Simulation summary

r2SCAN+rVV10 gives the reaction Si-O + NH3 → Si-NH2 + H-O of one molecule with one Si-O bond in densified amorphous SiO2 (at one 1.62 Å bond picked as typical, with the attacked Si bonded to 4 O, and the leaving O to 2 Si at an angle of 125° to the bond, at the transition state) (remark: the glass is a bond-switching model; a higher saddle may lie on the way) a Bader charge of the attacked Si of 3.22 e, a Bader charge of the leaving O of -1.48 e, a Bader charge of the molecule's N of -1.57 e and a Bader charge of the transferred H of 0.57 e.
r2SCAN+rVV10 gives the reaction Si-H + NH3 → Si-NH2 + H2 of one molecule with one Si-H bond in Si-rich a-SiN:H with 13 at.% H (Si$_{52}$N$_{56}$H$_{16}$ model) (at one 1.49 Å bond picked for a low product, with the attacked Si bonded to 1 H, 2 N and 1 Si, and the leaving H to 1 Si, in the product) (remark: the glass is a bond-switching model) a Bader charge of the attacked Si of 2.47 e and a Bader charge of the molecule's N of -1.61 e.
r2SCAN+rVV10 gives the reaction Si-O + NH3 → Si-NH2 + H-O of one molecule with one Si-O bond in glassy TiSi$_{2}$O$_{6}$ (at one 1.61 Å bond picked for a low product, with the attacked Si bonded to 4 O, and the leaving O to 1 Si and 1 Ti at an angle of 159° to the bond, before the molecule comes) (remark: a learned potential made the glass) a Bader charge of the attacked Si of 3.25 e and a Bader charge of the leaving O of -1.40 e.
r2SCAN+rVV10 predicts that the reaction Si-O + HBr → Si-Br + H-O of one molecule with one Si-O bond in amorphous SiOCN containing 11 atomic percent hydrogen (modeled as Si$_{40}$O$_{40}$N$_{18}$C$_{10}$H$_{14}$) (at one 1.61 Å bond picked as typical, with the attacked Si bonded to 2 O, 1 N and 1 C, and the leaving O to 2 Si at an angle of 152° to the bond, before the molecule comes) (remark: the glass is a bond-switching model) has a Bader charge of the attacked Si of 3.11 e and a Bader charge of the leaving O of -1.64 e.
r2SCAN+rVV10 gives the reaction Si-O + H2S → Si-SH + H-O of one molecule with one Si-O bond in glassy Si$_{2}$N$_{2}$O (at one 1.61 Å bond picked as typical, with the attacked Si bonded to 1 O and 3 N, and the leaving O to 2 Si at an angle of 163° to the bond, with the molecule beside it, before it reacts) (remark: a learned potential made the glass; other bonds change too) a Bader charge of the attacked Si of 3.11 e, a Bader charge of the leaving O of -1.64 e, a Bader charge of the molecule's S of -0.09 e and a Bader charge of the transferred H of 0.01 e.
r2SCAN+rVV10 gives the reaction Si-H + HBr → Si-Br + H2 of one molecule with one Si-H bond in hydrogenated a-SiCN containing 21 atom % H (Si$_{46}$N$_{32}$C$_{26}$H$_{28}$ supercell) (at one 1.49 Å bond picked as typical, with the attacked Si bonded to 1 H, 1 N and 2 C, and the leaving H to 1 Si, at the transition state) (remark: the glass is a bond-switching model) a Bader charge of the attacked Si of 2.78 e, a Bader charge of the leaving H of -0.44 e, a Bader charge of the molecule's Br of -0.50 e and a Bader charge of the transferred H of 0.20 e.
r2SCAN+rVV10 gives the reaction Si-Si + HCl → Si-Cl + H-Si of one molecule with one Si-Si bond in amorphous SiO_x network with stoichiometry x = 1.5 (represented by Si$_{44}$O$_{66}$) (at one 2.3 Å bond picked for a low transition state, with the attacked Si bonded to 2 O and 2 Si, and the leaving Si to 3 O and 1 Si at angles of 107°, 108° and 116° to the bond, with the molecule beside it, before it reacts) (remark: the glass is a bond-switching model) a Bader charge of the attacked Si of 1.73 e, a Bader charge of the leaving Si of 2.34 e, a Bader charge of the molecule's Cl of -0.37 e and a Bader charge of the transferred H of 0.36 e.
r2SCAN+rVV10 gives the reaction Si-C + CH3OH → Si-OCH3 + H-C of one molecule with one Si-C bond in Si$_{32}$C$_{16}$O$_{48}$H$_{32}$ model of organosilicate glass (SiCOH) in which one bridge in four is CH$_{2}$ (at one 1.86 Å bond picked for a low transition state, with the attacked Si bonded to 3 O and 1 C, and the leaving C to 2 H and 2 Si at angles of 108°, 111° and 114° to the bond, at the transition state) (remark: the glass is a bond-switching model) a Bader charge of the attacked Si of 3.18 e, a Bader charge of the leaving C of -1.28 e, a Bader charge of the molecule's O of -1.30 e and a Bader charge of the transferred H of 0.47 e.